DFT results

compound  space group  case  theory  remark  result
amorphous InGaZnO4  -  O atom (bonded to 1 In, 1 Ga and 1 Zn; 2.74 Å from the defect) at an O vacancy holding one H (charge +1; as H on metal; the missing O was bonded to 1 In, 1 Ga and 1 Zn; nearest metals Ga at 2.0 Å, Zn at 2.0 Å, In at 2.5 Å, Zn at 3.2 Å and In at 3.4 Å)  HSE06 on r2SCAN geometries  such values missed their lab check; a learned potential made the glass  ¹⁷O NMR quadrupolar coupling parameter C_Q 5.58 MHz
electron-impact cracking of SbF₂Br gas to SbFBr⁺ + F + 2e⁻  -  -  r2SCAN-D4//ωB97X-D3(BJ)  not checked against measurements  minimum energy thermochemically required for the reaction at 0 K 13.11 eV
clean (111) surface of platinum  -  reaction Ru(tmm)(CO)3 → C7H5O3Ru* + H* (by C-H scission; Ru(tmm)(CO)3 = tricarbonyl(trimethylenemethane)ruthenium), in-plane cell area 1.07 nm², pressure of the gas 10 Pa  transition-state theory on r2SCAN+rVV10  this method missed its lab check on sticking probabilities; its electronic state is in doubt; the adsorbed molecule has a nearly broken bond; with estimated vibrations  Arrhenius activation energy of the reaction from the adsorbed state at 250 °C 0.87 eV; log10 of the frequency factor for reaction of the adsorbed molecule in s⁻¹ at 250 °C 13.4; log10 of the surface reaction rate constant relative to the adsorbed state, k in s⁻¹, T = 250 °C 5.0
Si adatom on MnP-structured RhSi(010) with mixed Rh–Si termination  -  surface reconstruction not considered  RPBE + transition-state theory with r2SCAN vibrations  the same calculation in r2SCAN missed its lab check on pure metals' adatoms  log10 of the defect diffusion coefficient in cm²/s at 300 °C perpendicular to [100] -11.0; log10 of the surface diffusion coefficient for mass transport times layer thickness, δD_s in cm³/s, at 100 °C across [100] for the stoichiometric crystal -28.1; log10 of the surface diffusion coefficient for mass transport times layer thickness, δD_s in cm³/s, at 300 °C across [100] for the stoichiometric crystal -21.6; log10 of the surface diffusion coefficient for mass transport times layer thickness, δD_s in cm³/s, at 400 °C across [100] for the stoichiometric crystal -19.8
free-standing (101) slab of tetragonal (P42/nmc) HfO₂ with 6 cation layers  -  indexed on a 3.6 × 3.6 × 5.2 Å cell, 1×2 cell, bare, doped with 2 Al for Hf and 1 O vacancy per 89 Å² cell, dopants in the middle layers  one-shot HSE06 on r2SCAN+rVV10 orbitals and geometries  not checked against measurements; the doped film is only metastable; the k-mesh can miss a band edge  E_vac − E_VBM at the surface with the higher E_vac 7.99 eV; IE (lower-E_vac face) 7.80 eV; χ (face with higher E_vac) 2.17 eV; electron affinity χ at the face with the lower vacuum level 1.97 eV; calculated electronic band gap (counting any surface states) 5.8 eV
reactant complex of the gas-phase oxidative addition Ir(Me-amd)(CO)2 + HCl → IrH(Me-amd)Cl(CO)2  -  singlet; Me-amd: N,N'-dimethylacetamidinate  r2SCAN-D4//ωB97X-D3(BJ)  not checked against measurements  enthalpy minus the summed enthalpies of the isolated reactants, all at 298 K -40.9 kJ/mol
Cu (copper)  Fm-3m  fluorine on a lattice site (F_Cu)  RPBE + defect scattering theory  another form has nearly the same energy  residual resistivity increase per at.% of defects, dilute limit 5.00 μΩ cm per at.%
Si₂_ads on molybdenum (321)  -  -  RPBE//rev-vdW-DF2  the same calculation in rev-vdW-DF2 missed its lab check; an adsorbate's atoms are at most weakly bonded to each other  ΔE_f [SiH₄(g)/H₂(g) reference] -2.89 eV
atomic O on the Si-terminated tetragonal WSi2(112) surface  -  O coverage 9.7 atoms/nm² (8 per cell), most weakly bound adatom at its most stable site, the rest staying adsorbed  rev-vdW-DF2  the layer reconstructs the surface, and other reconstructions may be lower  lowest of the three vibrational frequencies of O (host atoms fixed) 252 1/cm; O vib. freq. (fixed host, 2nd highest of 3 modes) 585 1/cm; frequency ν of the stiffest of the three localized O modes with the host held fixed 637 1/cm
OsHfP  P-62m  r2SCAN-relaxed structure  PBEsol  -  average Fermi velocity 3.25 ×10⁵ m/s
polar Pca2₁ Hf₀.₅Zr₀.₅O₂ containing Sc on 6.25% of cation sites together with compensating O-site vacancies on 1.56% of O sites  -  biaxially strained (-1%) (111) film, one Hf₁₅Zr₁₅Sc₂O₆₃ special quasi-random supercell, monodomain state, direction 1 the long axis and direction 3 the polar axis, with P measured from fluorite  LDA  not checked against measurements  elastic stiffness constant C44 86 GPa; elastic stiffness constant C55 94 GPa; elastic stiffness constant C66 129 GPa
amorphous SiO2 with 4.1 Si-CH3 per nm²  -  C atom (in a molecule with no bond to the surface; bonded to 3 H and C; one of 4 alike) of intact adsorbed Hf(NEtMe)4, coverage 0.69 per nm²  r2SCAN+rVV10  one small patch, and a learned potential made the glass  bond distance R(C–H) 1.09 angstrom; C-C bond distance 1.53 angstrom; height along the surface normal, measured from the adsorbate-free slab's topmost heavy atom 2.1 angstrom